Compound, Space group, Method, Lightness (L*), a* value, Color parameter b*, Chroma C*
Pd2IrTe2, "Ibam, orthorhombic", r2SCAN, 78, -2, 4, 5
Pt2Zn, "C2/m, monoclinic", r2SCAN, 81, -1, 0.00, 1
CaCu2In3, "P6/mmm, hexagonal", r2SCAN, 83, 1, 0.00, 1
Pd5BiSe2, "I4/mmm, tetragonal", r2SCAN+rVV10, 79, -3, -2, 4